According to r2SCAN meta-GGA, Al$_{3}$AuSi$_{2}$Zr$_{3}$ [P$\bar{6}$2m] has a magnitude of the Al quadrupole coupling constant of 3.13 MHz, a max. NQR freq. (Al) of 0.909 MHz, a V$_{zz}$(Si) of -2.12 ×10²¹ V/m² and an asymmetry parameter of the electric field gradient at Si of 0.00.
According to r2SCAN meta-GGA, Hf$_{2}$Ni$_{4}$Si$_{4}$Ti [Immm] has a mean atoms-in-molecules (AIM) basin volume for Hf of 12.6 Å^3, a mean atoms-in-molecules (AIM) basin volume for Ti of 10.9 Å^3, a mean atoms-in-molecules (AIM) basin volume for Ni of 12.8 Å^3 and a mean atoms-in-molecules (AIM) basin volume for Si of 15.5 Å^3.